antifluorite Rb2Se [Fm-3m], (111) surface, 9.2 Å film by DFT-PBEsol -> electron affinity 1.32 eV
CdI2, sheet by r2SCAN+D3(BJ) -> electron affinity 3.83 eV
rh-In2O3 (10-11) surface, 4.6 Å slab by DFT-PBE -> electron affinity 4.81 eV [measured: In2O3 (Ia-3): electron affinity 4.45 eV]
ZnSe, film with its surfaces parallel to the (110) planes, roughly 8 angstroms thick by revPBE -> electron affinity 3.54 eV
In4Ga2TeSe5 [Cm], nanosheet, 2L by r2SCAN+rVV10 (remark: doubtful) -> electron affinity 4.40 eV
Be2CdZnTe3Se (010) surface [Cm], 4.1 Å slab by HSE06@PBE -> electron affinity 2.63 eV
Al3BN4, sheet by DFT-PBEsol -> electron affinity 2.46 eV
zinc-blende AlAs (110) surface, 10.1 Å slab by PBEsol+D3 -> electron affinity 4.56 eV [measured: AlAs (zincblende, F-43m): electron affinity 3.5 eV (298 K)]
W2MoTe3SSe2, sheet by revTPSS (remark: doubtful) -> electron affinity 3.39 eV
HfVO4 (110) surface [I41md], 4.7 Å slab by DFT-r2SCAN -> electron affinity 4.85 eV
beta-GaSe, nanosheet, 4L by PBE+D3(BJ) -> electron affinity 4.03 eV [measured: GaSe (phase not stated): electron affinity 3.35 eV]
Sb2Se2Te [R3m], nanosheet, 3L by DFT (LDA) (remark: doubtful) -> electron affinity 4.58 eV
zinc-blende AlP (110) surface [F-43m], 13.5 Å slab by DFT-r2SCAN -> electron affinity 4.53 eV
SnGe3 (11-20) surface [R3m], slab thickness 8.3 Å, H-passivated by DFT-PBEsol -> electron affinity 3.71 eV
Pb4GeSeTe4 (11-20) surface [R3m], 8.8 Å slab by MS2 -> electron affinity 3.95 eV
HfSSe [P3m1], sheet, 2 layers by DFT-HSE06 (remark: doubtful) -> electron affinity 4.91 eV